palladium platinum antimonide (PdPt2Sb2) [R-3m, rhombohedral]; HSE06; density of states within about 0.2 eV of the Fermi energy 0.307 states/eV per atom
La-Ru-Ni-Ga compound LaRuNiGa2 [P4/nmm, tetragonal], (100) facet, 8.7-Å-thick slab; MS-PBEl (remark: doubtful); density of states within about 0.2 eV of the Fermi energy 0.545 states/eV per atom
TiAsS4 [P2/m, monoclinic], isolated sheet, N = 2 layers; rev-vdW-DF2; density of states within about 0.2 eV of the Fermi energy 0.440 states/eV per atom
V-W compound V3W [Fm-3m, cubic], (110) facet, 8.5-Å-thick slab; r²SCAN+SOC; density of states within about 0.2 eV of the Fermi energy 1.217 states/eV per atom
Co2ZnGe [P4/mmm], (110) surface, 4.0 Å film; r²SCAN+rVV10; density of states within about 0.2 eV of the Fermi energy 0.694 states/eV per atom; spin polarization P close to the Fermi level -35.46 %; maximum spin magnetic moment on a single atom 1.649 μ_B
Ba-Ca-Au compound BaCa2Au2 [Cmc21, orthorhombic]; mBEEF (remark: doubtful); density of states within about 0.2 eV of the Fermi energy 0.690 states/eV per atom
Fe3Ga2 [R-3m], (10-11) surface, 12.5 Å film; GGA-PBEsol; density of states within about 0.2 eV of the Fermi energy 0.776 states/eV per atom; spin polarization P close to the Fermi level -39.25 %; maximum spin magnetic moment on a single atom 2.296 μ_B
Au-Cu-Al compound Au7CuAl2 [I4/mmm, tetragonal]; WC; density of states within about 0.2 eV of the Fermi energy 0.294 states/eV per atom
Sc2Ru3Al [Cmmm], (100) surface, 10.8 Å film; LDA; density of states within about 0.2 eV of the Fermi energy 0.986 states/eV per atom
Ni2GeSi [Pmc21, orthorhombic], (010) facet, 11.3-Å-thick slab; r²SCAN; density of states within about 0.2 eV of the Fermi energy 0.463 states/eV per atom
Ta-Pt-Ni compound Ta2Pt4Ni3 [C2/m, monoclinic], (001) facet, 7.5-Å-thick slab; r²SCAN; density of states within about 0.2 eV of the Fermi energy 0.901 states/eV per atom
ScPdGa [Pnma], (001) surface, 3.7 Å film; r²SCAN; density of states within about 0.2 eV of the Fermi energy 1.133 states/eV per atom
hafnium palladium phosphide (HfPd2P2) [P-3m1, trigonal], (11-20) facet, 3.9-Å-thick slab; r²SCAN; density of states within about 0.2 eV of the Fermi energy 0.517 states/eV per atom
Ba-Ca compound Ba8Ca [I4/mmm, tetragonal], (101) facet, 11.2-Å-thick slab; LDA; density of states within about 0.2 eV of the Fermi energy 2.116 states/eV per atom
Hf2CSi [P63/mmc, hexagonal]; r²SCAN; density of states within about 0.2 eV of the Fermi energy 0.321 states/eV per atom
Y-Ni-Sn compound Y2Ni2Sn [P4/mbm, tetragonal]; r²SCAN; density of states within about 0.2 eV of the Fermi energy 0.574 states/eV per atom
Sr-Sn compound SrSn5 [Immm, orthorhombic]; r²SCAN; density of states within about 0.2 eV of the Fermi energy 0.434 states/eV per atom
Sr-Rh-Ga compound Sr2RhGa6 [P-3m1, trigonal]; r²SCAN; density of states within about 0.2 eV of the Fermi energy 0.420 states/eV per atom
CoNi3 [Imm2]; HSE06 (remark: doubtful: the run may have ended in a false, metastable or unconverged electronic or spin state); density of states within about 0.2 eV of the Fermi energy 0.391 states/eV per atom; spin polarization P close to the Fermi level -47.86 %; maximum spin magnetic moment on a single atom 2.173 μ_B [experiment: CoNi3 (Fm-3m): ordered moment = 1.9 μB (for Co, neutron diffraction)]
iridium nickel oxide (Ir2NiO6) [P42/mnm, tetragonal], (001) facet, 18.5-Å-thick slab; HSE06; density of states within about 0.2 eV of the Fermi energy 0.069 states/eV per atom; spin polarization P close to the Fermi level -31.28 %; maximum spin magnetic moment on a single atom 1.686 μ_B
yttrium iridium platinum silicide (YIrPtSi2) [P4/nmm, tetragonal], (100) facet, 6.1-Å-thick slab; r²SCAN; density of states within about 0.2 eV of the Fermi energy 0.769 states/eV per atom
Ca-Al compound Ca2Al3 [Fdd2, orthorhombic], (100) facet, 5.1-Å-thick slab; TASK; density of states within about 0.2 eV of the Fermi energy 0.384 states/eV per atom
Au-In-Sn compound Au3In2Sn [P21/m, monoclinic], (010) facet, 3.8-Å-thick slab; rev-vdW-DF2 (remark: doubtful); density of states within about 0.2 eV of the Fermi energy 0.481 states/eV per atom
BaPd2GaSb [P4/nmm]; v2-sregTM; density of states within about 0.2 eV of the Fermi energy 0.640 states/eV per atom